{"compound": "BaCa2Au2", "space_group": "Cmc21", "method": "WC", "calculated bandgap [eV]": 0.00}
{"compound": "Ag-Cu-Al compound AgCu₂Al₄", "space_group": "Fmm2, No. 42", "method": "r²SCAN", "calculated bandgap [eV]": 0.00}
{"compound": "indium hafnium zirconium nitride InHf₃Zr₂N₄", "space_group": "Cm, No. 8", "method": "PET-MAD-S 1.6 (machine-learned potential)", "V/N [Å3/atom]": 14.6}
{"compound": "calcium vanadium oxide CaV₂O₄", "space_group": "I4₁/amd, No. 141", "method": "r²SCAN", "a-axis lattice constant [Å]": 5.993, "unit-cell parameter c [Å]": 9.316}
{"compound": "ordered Sn₀.₅Ge₀.₅O₂", "space_group": "C2/m, No. 12", "system": "(001)-oriented surface, t_film = 7.4 Å", "method": "LDA", "calculated bandgap [eV]": 2.44}
{"compound": "ordered Ba₀.₅Ca₀.₅FeO₃", "space_group": "P4/mmm, No. 123", "system": "strontium incorporated on the calcium sublattice, 1/4 substitution", "method": "HSE06", "remark": "doubtful: it includes the strain energy of another functional's geometry", "energy of substitution [eV]": -0.17}
{"compound": "ordered Cd₀.₇₅Zn₀.₂₅Te", "space_group": "Pmc2₁, No. 26", "method": "PBEsol", "orientationally averaged effective hole mass (harmonic average) [m₀]": 0.183, "VRH shear modulus G [GPa]": 15.53, "Hill-averaged Young's modulus [GPa]": 41.58, "VRH Poisson's ratio": 0.339, "polycrystalline longitudinal sound velocity [km/s]": 3.304}
{"compound": "scandium arsenide", "system": "slab model of the (001) surface, approx. thickness 14 Å, Lu instead of the outermost Sc", "method": "N12-SX", "remark": "doubtful", "E_vac − E_F [eV]": 3.96}
{"compound": "indium gallium arsenide In₂GaAs₃", "space_group": "R3, No. 146", "method": "HSE06", "calculated widest band gap in the vicinity of the Fermi level [eV]": 0.476, "calculated gap between the highest occupied and lowest unoccupied levels [eV]": 0.476}
{"compound": "silver tin titanium telluride Ag₂SnTiTe₄", "space_group": "Fmm2, No. 42", "method": "TASK", "calculated bandgap [eV]": 0.55}
{"compound": "BaAg2Ge2", "space_group": "I4/mmm", "method": "HSE06", "DOS within ~0.2 eV of E_F [states/eV per atom]": 0.317}
{"compound": "Ga₄NP₂Sb", "space_group": "Fmm2, No. 42", "method": "PBEsol", "remark": "doubtful", "m_e* [m₀]": 0.08}
{"compound": "GaSb", "space_group": "I-4m2", "system": "(100) surface, 13.6 Å film", "method": "LDA", "remark": "doubtful: it includes the strain energy of another functional's geometry", "surface energy σ [J m-2]": 0.54}
{"compound": "GeSiCSn", "space_group": "Pmm2", "system": "(100) surface, 5.4 Å film", "method": "r²SCAN", "surface energy σ [J m-2]": 0.93}
{"compound": "palladium zinc fluoride PdZnF₆", "space_group": "R-3, No. 148", "system": "(11-20)-oriented surface, t_film = 10.0 Å", "method": "HSE06", "calculated minimum direct energy gap [eV]": 3.039}
{"compound": "AsF₂OSbSr₂Ti₂", "space_group": "I4mm, No. 107", "system": "chlorine incorporated on the oxygen sublattice, 1/4 substitution", "method": "PBEsol", "energy of substitution [eV]": 4.16}
{"compound": "ordered Cd₀.₂₅Zn₀.₇₅S₀.₇₅Se₀.₂₅", "space_group": "P3m1, No. 156", "system": "neutral vacancy on the zinc sublattice (next to 4 S), 32-atom supercell, elemental reference states", "method": "r²SCAN", "defect formation energy [eV]": 4.31}
{"compound": "PdRb₂SSe", "space_group": "Imm2, No. 44", "system": "neutral vacancy on the rubidium sublattice, 35-atom supercell, elemental reference states", "method": "HSE06", "remark": "doubtful: it includes the strain energy of another functional's geometry", "defect formation energy [eV]": 2.76}
{"compound": "lead fluoride PbF₃", "system": "slab model of the (001) surface, film thickness ~9 Å", "method": "PBEsol", "a-axis lattice constant [Å]": 6.347, "mean nearest-neighbour (NN) spacing [Å]": 2.105, "thickness d from the bottommost to the topmost atom [Å]": 8.406}
{"compound": "Nb-Sn compound Nb₅Sn", "space_group": "Cmmm, No. 65", "system": "(100)-oriented surface, t_film = 9.2 Å", "method": "r²SCAN+SOC", "DOS within ~0.2 eV of E_F [states/eV per atom]": 0.899}
{"compound": "NbCo3Al2", "space_group": "P4/mmm", "method": "MACE-MPA-0 (machine-learned potential)", "V/N [Å3/atom]": 12.6}
{"compound": "titanium molybdenum carbide Ti₃MoC₄", "space_group": "R-3m, No. 166", "system": "(11-20)-oriented surface, t_film = 6.1 Å", "method": "HSE06", "calculated bandgap [eV]": 0.00}
{"compound": "Rb2ZrBr6", "system": "(111) film, about 12 Å thick (on the ordered crystal's own axes)", "method": "PBEsol", "CBM depth below vacuum [eV]": 3.56}
{"compound": "U-Ni-In compound UNi₄In", "space_group": "F-43m, No. 216", "method": "LDA+SOC", "DOS within ~0.4 eV of E_F [states/eV per atom]": 1.429}